Calculated properties

Q: What does PBE0-D3(BJ)//ωB97X-D3(BJ) give for the gas-phase dissociative electron attachment e⁻ + Mg(OH)(OiPr) → Mg(OH)⁻ + OiPr (remark: not checked against measurements)?
A: The thermochemical onset at 0 K is 2.72 eV.

Q: What does ωB97M-V//ωB97X-D3(BJ) give for the capture of a free electron by vapor-phase NbCl5(OH2) with dissociation to NbCl5⁻ + H2O (remark: not checked against measurements)?
A: The thermochemical onset at 0 K is -2.76 eV.